Calculated properties

revPBE gives the (110) surface of MgO (space group F-43m) (21.2 Å film) an electron affinity of 2.22 eV. In the lab, MgO (Fm-3m) shows an electron affinity of 1 eV.
HSE06 gives the (001) surface plane of hübnerite (manganese tungstate) (5.0 Å thick film) an electron affinity of 3.26 eV.
PBE0@PBE predicts that a (001)-oriented film of Li<sub>4</sub>NH (with a thickness of about 10 Å) has an electron affinity of 1.04 eV.
PBE predicts that the (100) surface plane of Li<sub>2</sub>ScInO<sub>4</sub> (space group I-4m2) (t<sub>film</sub> = 4.2 Å) has an electron affinity of 2.83 eV.
PBE0@PBE predicts that the (10-10) surface of 4H-SiC (space group P63mc) (8.0 Å film, hydrogen-capped) has an electron affinity of 1.55 eV.
PBEsol predicts that the (110) surface plane of ordered PbTe<sub>0.5</sub>Se<sub>0.5</sub> (space group Pmc2<sub>1</sub>) (t<sub>film</sub> = 12.9 Å) has an electron affinity of 3.89 eV.
PBE+D3(BJ) predicts that a 2D form of HfSSe (space group C2/m) (2L) has an electron affinity of 5.10 eV.
vdW-DF-C09 predicts that a sheet of GeSb2Se4 (remark: doubtful) has an electron affinity of 4.86 eV.
HSE06@PBE gives the (110) surface of ZnTe (space group F-43m) (8.7 Å film) an electron affinity of 3.23 eV. Experimentally, ZnTe (F-43m) has an electron affinity of 3.5 eV (approximate value).
PBEsol predicts that a (100)-oriented film of In<sub>2</sub>AlN<sub>3</sub> (film thickness ~10 Å, plane indexed on the ordered lattice, Ga replacing the outermost In atoms) has an electron affinity of 4.58 eV.
PBE gives the (11-20) surface of TaSi3C4 (space group P3m1) (6.3 Å film) an electron affinity of 4.01 eV.
vdW-DF-cx predicts that a 2D form of ordered AlTe<sub>0.5</sub>Se<sub>0.5</sub> (space group R3m) (number of layers: 1) (remark: doubtful) has an electron affinity of 3.76 eV.